First-principles data

With r2SCAN, of the electrons alone, at long wavelengths, we obtain for monoclinic strontium lanthanum niobium oxide Sr₂LaNbO₆ (P2₁, monoclinic) a n of 2.038 and a linear birefringence of 0.059. Calculations on triclinic B1 Bi1 F6 (P1, triclinic) with r2SCAN+rVV10 yield a minimum optical vibrational frequency of 74 cm^-1, a highest zone-centre vibrational frequency including the LO shift of 1201 cm^-1, a total hyperbolic bandwidth of 545 cm^-1 and a lowest IR-active phonon frequency of 74 cm^-1. With DFT (r2SCAN), we obtain for hexagonal B1 Be1 Na1 O3 (P6₃/m, hexagonal) a high-frequency dielectric constant of 2.49, a minimum optical vibrational frequency of 106 cm^-1, a highest zone-centre vibrational frequency including the LO shift of 1446 cm^-1 and a Pekar factor 1/ε∞ − 1/ε_0 of 0.202. With G₀W₀@r2SCAN (with r2SCAN's spin-orbit coupling added), we obtain for orthorhombic Hg1 I2 Li2 Se1 (Cmc2₁, orthorhombic) a theoretical smallest direct gap from G0W0 with spin-orbit coupling of 4.53 eV and a theoretical direct QP gap minus fundamental QP gap (G_0W_0, SOC included) of 0.00 eV.